DFT results

GaS (R-3m), Ir substituting for S, 1 in 14 by PBEsol (remark: doubtful: it includes the strain energy of another functional's geometry) → substitution energy E_sub 4.12 eV
Hg2Mg2SeS3 (#6) by PET-OMAD-S (machine-learned potential) → K0 54 GPa
rutile MgF2 by HSE06 → computed minimum direct energy gap 9.395 eV [experiment: optical gap 11.8 eV (single crystal)]
PdGeBi (001) (#12), t_film = 15.0 Å by r2SCAN → γ_surf 0.59 J m⁻²
AgMgBa (#139), neutral vacant Ag site, 30-atom cell, chemical potentials of the pure elements by PBEsol → energy of formation 0.86 eV
Au5Ta (#123), neutral vacant Au site (site 2 of 3), 24-atom supercell by r2SCAN → near-Fermi-level density of states (DOS, window half-width ≈ 0.4 eV) 0.446 states/eV per atom
S (#145), substitutional Co impurity (site 2 of 2), substituted fraction x = 1/27 by HSE06+D3(BJ) → computed largest spacing between adjacent energy levels near the Fermi level 1.895 eV, computed gap between the highest occupied and lowest unoccupied levels 1.895 eV, net magnetic moment of the simulation cell (spin only) 3 μB, largest single-site spin moment (m_max) 2.471 μB [experiment: undoped S (Fddd): band gap 2.65 eV (direct)]
In3Se2 (#166), S-for-Se substitution, substituted fraction x = 1/14 by MS-B86bl → near-Fermi-level density of states (DOS, window half-width ≈ 0.4 eV) 0.252 states/eV per atom
Mo2YLaN6 (#6) by HSE06 → volume per atom 16.0 Å3/atom
Bi2Sr3 (11-20) (#164), t_film = 8.4 Å by HSE06 → ionisation energy 3.59 eV
Sc6GeS5 (#12) by TM → computed band gap 0.00 eV
NbEuNaKO5 (#129), W-for-Nb substitution, substituted fraction x = 1/4 by PBE0 (remark: doubtful) → computed largest spacing between adjacent energy levels near the Fermi level 3.428 eV
TiSiO4 (#47) by PBEsol → volume per atom 9.2 Å3/atom
Nb2Na2Se3S (11-20) (#156), t_film = 8.7 Å by r2SCAN → nearest-neighbor distance averaged over all atoms 2.578 Å, vertical distance between the film's topmost and bottommost nuclei 8.974 Å, smallest interatomic separation 2.351 Å
Ca4Ag2InGa (R-3m), (11-20) surface, 7.8 Å film by LDA → workfunction 2.89 eV
Fe2YBSi (#107), neutral vacant Fe site, 25-atom cell, chemical potentials of the pure elements by r2SCAN → energy of formation 2.08 eV